{"formula": "InO4W", "sg": "C2/m, monoclinic", "xc": "r²SCAN with independent particles and G0W0's gap, where absorption reaches 1 per μm", "remark": "by direct transitions alone, 0.36 eV above the indirect gap", "photon energy at which absorption reaches 1 per μm [eV]": 2.46}
{"formula": "B2Be2HLuO7", "sg": "C2, monoclinic", "xc": "r²SCAN+rVV10", "calculated least direct gap [eV]": 5.88}
{"formula": "scheelite-type RbTcO4", "sg": "I41/a", "case": "temperature: 900, bands: hse06, carriers: electrons, doping: 19", "xc": "perturbation theory (r²SCAN)", "electronic permittivity, as AMSET was given it": 2.6}
{"formula": "Mg2NaO12Pb2V3", "sg": "I4_1/acd, tetragonal", "xc": "r²SCAN+U", "volume [Å³ per atom]": 12.9}
{"formula": "Cd2NbO6Ta", "sg": "P3, trigonal", "xc": "r²SCAN with independent particles and HSE06's gap, where absorption reaches 1 per μm", "remark": "by direct transitions alone, 0.27 eV above the indirect gap", "photon energy at which absorption reaches 1 per μm [eV]": 3.21}
{"formula": "Be2GeS4", "sg": "P-42m, tetragonal", "case": "temperature: 300, grain: 20", "xc": "HSE06", "lattice thermal conductivity along c at 300 K by the Boltzmann equation in HSE06 [W/(m K)]": 31.53}
{"formula": "AlB2-type scandium diboride", "xc": "phonons alone in PBEsol, at 300 K", "mean free path of electrons at 300 K [nm]": 14.2}
{"formula": "AuCu2TaTe4", "sg": "P-42m, tetragonal", "case": "temperature: 300", "xc": "Boltzmann equation in PET-MAD, on a structure that the potential relaxed and DFT didn't", "share of the lattice thermal conductivity that is tunnelling between modes at 300 K by the Boltzmann equation in a learned potential [%]": 1.55, "share of the heat-carrying phonons' scattering that is by four-phonon collisions at 300 K by the Boltzmann equation in a learned potential [%]": 14.2, "free path beyond which half of the heat is carried at 300 K by the Boltzmann equation in a learned potential [nm]": 147.0, "lattice thermal conductivity along a at 300 K by the Boltzmann equation in a learned potential [W/(m K)]": 2.60, "lattice thermal conductivity along b at 300 K by the Boltzmann equation in a learned potential [W/(m K)]": 2.60, "lattice thermal conductivity along c at 300 K by the Boltzmann equation in a learned potential [W/(m K)]": 2.64}
{"formula": "CuPS", "sg": "P61", "case": "(11-20) surface", "xc": "r²SCAN+rVV10", "work function [eV]": 5.53}
{"formula": "CN4Si2(011)", "sg": "Aea2, orthorhombic", "xc": "r2SCAN", "remark": "may be polar", "surface energy [J/m²]": 1.82}
{"formula": "BaSn3S4", "sg": "Pm", "xc": "perturbation theory (r²SCAN)", "electronic permittivity, as AMSET was given it": 9.7}
{"formula": "GeO8Pt3", "sg": "P2/m, monoclinic", "xc": "HSE06", "net magnetic moment [μB per atom]": 0.00}
{"formula": "ScZr3Pd4Pt8", "sg": "I4/mmm", "case": "spin-orbit: if heavy", "xc": "Ziman's formula (on r²SCAN's electron-phonon coupling, with PBEsol's spin-orbit correction)", "rise of the phonon-limited resistivity with temperature at 300 K in r2SCAN, with any correction for spin-orbit coupling [% per K]": 0.355}
{"formula": "ClLi2O2V", "sg": "C2/m, monoclinic", "xc": "r²SCAN+U", "shear modulus [GPa]": 49, "Young's modulus [GPa]": 124}
{"formula": "AlCu2GaO4", "sg": "R-3m, rhombohedral", "xc": "r2SCAN", "net magnetic moment [μB per atom]": 0.00}
{"formula": "strontium nickelate (SrNiO3)", "sg": "C2/m, monoclinic", "case": "temperature: 300", "xc": "r²SCAN+U+rVV10", "lattice thermal conductivity along c at 300 K by the Boltzmann equation in r2SCAN+U [W/(m K)]": 3.47}